BiGaO₃ in P2₁/c | GGA-PBEsol (remark: without LO-TO splitting) | top zone-centre optical mode 621 cm^-1
MgYSc in P4/nmm | PET-MAD-S 1.6 (machine-learned potential) (remark: without LO-TO splitting) | top zone-centre optical mode 233 cm^-1
CoAl3 in P-3m1 | SevenNet-l3i5 (machine-learned potential) (remark: without LO-TO splitting) | top zone-centre optical mode 396 cm^-1
Pd4Si in P4/nbm | GGA-PBEsol (remark: without LO-TO splitting) | top zone-centre optical mode 379 cm^-1
FeRhCu₂ in I4̄m2 | MACE-MPA-0 (machine-learned potential) (remark: without LO-TO splitting) | top zone-centre optical mode 222 cm^-1
CrRh₂ in I4/mmm | GGA-PBEsol (remark: without LO-TO splitting) | top zone-centre optical mode 284 cm^-1
LaPdZn₂Si in Imm2 | GGA-PBEsol (remark: without LO-TO splitting) | top zone-centre optical mode 311 cm^-1
Ba₃SrCa₂ in P4/mmm | PET-OMat-S (machine-learned potential) (remark: without LO-TO splitting) | top zone-centre optical mode 124 cm^-1
Zn₄STe₃ in I4̄2m | GGA-PBEsol (remark: without LO-TO splitting) | top zone-centre optical mode 288 cm^-1
Hg2ZnS3 in Cmc21 | GGA-PBEsol (remark: without LO-TO splitting) | top zone-centre optical mode 312 cm^-1
Zr₃Ir₂RhAl₃ in P6̄2m | GGA-PBEsol (remark: without LO-TO splitting) | top zone-centre optical mode 340 cm^-1
CoPt₅ in P6̄2m | PET-OMat-S (machine-learned potential) (remark: without LO-TO splitting) | top zone-centre optical mode 179 cm^-1
MgHg₂Se₃ in Imm2 | SevenNet-l3i5 (machine-learned potential) (remark: without LO-TO splitting) | top zone-centre optical mode 257 cm^-1
BaTeI in Immm | GGA-PBEsol (remark: without LO-TO splitting) | top zone-centre optical mode 175 cm^-1
SrHfIr2Al in I-4m2 | SevenNet-0 (machine-learned potential) (remark: without LO-TO splitting) | top zone-centre optical mode 249 cm^-1
MnAl₅ in P6̄2m | GGA-PBEsol (remark: without LO-TO splitting) | top zone-centre optical mode 420 cm^-1
MgPt5Zn4 in P4/mmm | SevenNet-0 (machine-learned potential) (remark: without LO-TO splitting) | top zone-centre optical mode 288 cm^-1
TaRhCoZn in F4̄3m | GGA-PBEsol (remark: without LO-TO splitting) | top zone-centre optical mode 215 cm^-1
In₂PSb in Cm | GGA-PBEsol (remark: without LO-TO splitting) | top zone-centre optical mode 308 cm^-1
Ti₃WRu₂ in P4/mmm | GGA-PBEsol (remark: without LO-TO splitting) | top zone-centre optical mode 349 cm^-1
ZnIn2Se4 in P3m1 | PET-OMat-S+D3(BJ) (machine-learned potential) (remark: without LO-TO splitting) | top zone-centre optical mode 234 cm^-1
Mo₅S₇SeTe₂ in Cm | rVV10 (remark: without LO-TO splitting) | top zone-centre optical mode 415 cm^-1
CoTi₂Si₂ in P4/mbm | PET-OMat-S (machine-learned potential) (remark: without LO-TO splitting) | top zone-centre optical mode 465 cm^-1
Cs₂PdTe₂ in Immm | PET-OMAD-S (machine-learned potential) (remark: without LO-TO splitting) | top zone-centre optical mode 198 cm^-1
MgLa3Zn4 in R-3m | PET-OMat-S (machine-learned potential) (remark: without LO-TO splitting) | top zone-centre optical mode 166 cm^-1
BaIrGaO6 in P312 | MACE-MPA-0 (machine-learned potential) (remark: without LO-TO splitting) | top zone-centre optical mode 659 cm^-1
InAlS₂ in C2 | PET-OMat-S (machine-learned potential) (remark: doubtful: it relaxed to a cell whose proportions differ from the given one's by over 8%; without LO-TO splitting) | top zone-centre optical mode 493 cm^-1
La₃Pd₆Zn₂Al in P3̄m1 | PET-OMAD-S (machine-learned potential) (remark: without LO-TO splitting) | top zone-centre optical mode 334 cm^-1
NbRuCu in I4mm | SevenNet-l3i5 (machine-learned potential) (remark: without LO-TO splitting) | top zone-centre optical mode 241 cm^-1
Ta₈Ni in I4/mmm | EAM (force field) (remark: without LO-TO splitting) | top zone-centre optical mode 160 cm^-1
SrCaAu₂Sn₂ in P3̄m1 | GGA-PBEsol (remark: without LO-TO splitting) | top zone-centre optical mode 205 cm^-1
Co₃PtPd in R3m | SevenNet-0 (machine-learned potential) (remark: without LO-TO splitting) | top zone-centre optical mode 267 cm^-1